## hydroxyl-covered monoclinic ZrO₂(-111) with a bridging OH density of 4.5 × 10¹⁴ cm⁻², surface Zr atom (bonded to 6 O; 1.4 Å below the adsorbate-free surface's top heavy atom) beside the adsorbed product of the step O-H* + O-Hf(C5H5)(NMe2)2* → (O)2Hf(C5H5)(NMe2)* + HNMe2 (earlier: HfCp(NMe2)3 binds at O-H and loses NMe2 as HNMe2), surface coverage 0.75 nm⁻²
HSE06 ΔSCF on r2SCAN+rVV10 geometries results
remark: its lab check passed, but had no case like this; the product may have lower forms; less sure for a transition metal in a compound
core-level Zr 3d5/2 binding-energy shift (relative to the substrate's own line): 0.35 eV